Simulation summary

Task: estimate the HSE03 result for Y2OS2(001) in No. 14 (6.7 Å slab).
Answer: electron affinity χ 3.24 eV

Task: estimate the rev-vdW-DF2 result for a sheet of W2SnS4Se2 in Cm (1 layer) (remark: doubtful).
Answer: electron affinity χ 5.35 eV

Q: What does MS2 give for ScInSe2(11-20) in No. 166 (7.7 Å slab)?
A: The electron affinity χ is 3.63 eV.

Q: What does DFT-r2SCAN give for the (010) surface of FrZnI3 in Cmc21 (22.1 Å film)?
A: The electron affinity χ is 2.58 eV.

Task: estimate the DFT-HSE06 result for Cs2MgSnTe4(100) in No. 121 (4.5 Å slab).
Answer: electron affinity χ 3.25 eV

Q: What does HISS give for GdCuO2(11-20) in No. 166 (3.6 Å slab)?
A: The electron affinity χ is 1.63 eV.

Q: What does DFT (LDA) give for In3Ga2PSb4(010) in No. 44 (8.8 Å slab)?
A: The electron affinity χ is 4.45 eV.

Q: What does DFT-PBEsol give for RbLiPdF6(11-20) in No. 149 (10.5 Å slab)?
A: The electron affinity χ is 7.30 eV.

Task: estimate the HISS+SOC result for SrCu2Se2(10-11) in No. 164 (9.5 Å slab).
Answer: electron affinity χ 2.24 eV

Q: What does DFT-r2SCAN give for the (100) surface of InGa4PAs4 in Imm2 (8.1 Å film)?
A: The electron affinity χ is 3.93 eV.

Task: estimate the DFT-r2SCAN result for the (100) surface of CdZn2SeTe2 in I-4m2 (10.7 Å film).
Answer: electron affinity χ 3.73 eV

Task: estimate the DFT-PBEsol result for TbOCl(100) in No. 129 (3.9 Å slab).
Answer: electron affinity χ 4.46 eV